Calculated properties

LaAu4In5 (space group C2/m) by r²SCAN -> average Bader volume per La atom 22.7 Å^3, average Bader volume per Au atom 28.3 Å^3, average Bader volume per In atom 22.4 Å^3
BaGa2Te4 (space group Cccm, orthorhombic) by r2SCAN+rVV10 -> average Bader volume per Ba atom 29.0 Å^3, average Bader volume per Ga atom 17.0 Å^3, average Bader volume per Te atom 44.2 Å^3
NiPt3B (space group R-3m, rhombohedral) by r²SCAN -> average Bader volume per Ni atom 12.3 Å^3, average Bader volume per Pt atom 16.9 Å^3, average Bader volume per B atom 5.6 Å^3
CsEuVS4 (space group P21/m, monoclinic) by r2SCAN+rVV10 -> average Bader volume per Cs atom 38.0 Å^3, average Bader volume per Eu atom 19.3 Å^3, average Bader volume per V atom 9.5 Å^3, average Bader volume per S atom 31.8 Å^3
SrLaGe3 (space group Cmcm, orthorhombic) by r²SCAN -> average Bader volume per Sr atom 20.8 Å^3, average Bader volume per La atom 24.7 Å^3, average Bader volume per Ge atom 28.1 Å^3
Nb3V8Sb (space group P3m1, trigonal) by r²SCAN -> average Bader volume per Nb atom 17.0 Å^3, average Bader volume per V atom 13.4 Å^3, average Bader volume per Sb atom 23.4 Å^3
Y4NiGa12 (space group Im-3m, cubic) by r²SCAN -> average Bader volume per Y atom 15.3 Å^3, average Bader volume per Ni atom 15.3 Å^3, average Bader volume per Ga atom 19.4 Å^3
BaIrB (space group Cmce, orthorhombic) by r²SCAN -> average Bader volume per Ba atom 26.4 Å^3, average Bader volume per Ir atom 26.7 Å^3, average Bader volume per B atom 11.6 Å^3
WNi4Pt (space group F-43m, cubic) by r²SCAN -> average Bader volume per W atom 13.8 Å^3, average Bader volume per Ni atom 10.0 Å^3, average Bader volume per Pt atom 17.0 Å^3
Ta2Ga3Al (space group C2/m) by r²SCAN -> average Bader volume per Ta atom 18.5 Å^3, average Bader volume per Ga atom 17.9 Å^3, average Bader volume per Al atom 11.7 Å^3
CsMnP4O12 (space group P21) by r2SCAN+U -> average Bader volume per Cs atom 36.6 Å^3, average Bader volume per Mn atom 7.8 Å^3, average Bader volume per P atom 2.9 Å^3, average Bader volume per O atom 16.7 Å^3
TaP2Se6 (space group R3, rhombohedral) by r2SCAN+rVV10 -> average Bader volume per Ta atom 14.2 Å^3, average Bader volume per P atom 15.3 Å^3, average Bader volume per Se atom 29.8 Å^3